Simulation summary

r2SCAN meta-GGA gives the (11-20) face of In$_2$AlAsSb$_2$ (P3m1) (4.5 Å thick film) an E$_{vac}$ − E$_{CBM}$ of 3.72 eV.